{"formula": "LiTaO3", "sg": "R3c", "case": "LiNbO3-type structure, in hydrostatic tension", "xc": "DFT-r2SCAN", "interatomic distance of the most elongated Li-O neighbor pair at 0% average linear strain [Å]": 2.034, "interatomic distance of the most elongated Li-O neighbor pair at 0.8% average linear strain [Å]": 2.078, "interatomic distance of the most elongated Li-O neighbor pair at 2% average linear strain [Å]": 2.155, "interatomic distance of the most elongated Li-O neighbor pair at 4% average linear strain [Å]": 2.332, "interatomic distance of the most elongated Li-O neighbor pair at 4.5% average linear strain [Å]": 2.387, "interatomic distance of the most elongated Li-O neighbor pair at 5% average linear strain [Å]": 2.450}
{"formula": "LiNbO₃ (lithium niobium oxide)", "sg": "R3c", "case": "LiNbO₃-type, uniaxial compression along [10-10], other stress components relaxed", "xc": "DFT-r2SCAN", "remark": "past the first instability in r2SCAN", "interatomic distance of the most elongated Li-O neighbor pair at 18% strain in compression [Å]": 2.186, "interatomic distance of the most elongated Li-O neighbor pair at 20% strain in compression [Å]": 2.254, "interatomic distance of the most elongated Li-O neighbor pair at 21% strain in compression [Å]": 2.325, "interatomic distance of the most elongated Li-O neighbor pair at 22% strain in compression [Å]": 2.407}